DFT results

The nearest metal to an H on metal at an O vacancy holding one H (charge -1; with two electrons trapped on metals) in a-InGaZnO (In:Ga:Zn = 1:1:2) was studied in HSE06 on r2SCAN geometries (remark: such values missed their lab check; a learned potential made the glass; some sites may ionize in a larger cell; some sites include a lasting rearrangement of the glass; most sites are probably less stable than at charge +1), where its size of the quadrupole coupling C_Q of ⁶⁷Zn (mean over 18 sites where that is Zn) equals 21.3 MHz, its size of the quadrupole coupling C_Q of ⁶⁷Zn (lowest of 18 sites where that is Zn) equals 10.8 MHz, its size of the quadrupole coupling C_Q of ⁶⁷Zn (highest of 18 sites where that is Zn) equals 37.8 MHz and its scatter (1σ) of the size of the quadrupole coupling C_Q of ⁶⁷Zn (over 18 sites where that is Zn) equals 5.7 MHz.